{"compound": "a-InGaZnO4 (cooling rate 3 K/ps)", "system": "O atom (bonded to 1 Ga and 2 Zn; 2.95 Å from the defect) at an O vacancy holding one H (charge +1; as H on metal; the missing O was bonded to 3 In; nearest metals In at 2.1 Å, In at 2.1 Å, In at 2.2 Å, Zn at 2.9 Å and Ga at 3.4 Å)", "method": "LAK on r2SCAN geometries", "remark": "such values missed their lab check; a learned potential made the glass", "quadrupole coupling C_Q of ¹⁷O [MHz]": 4.43}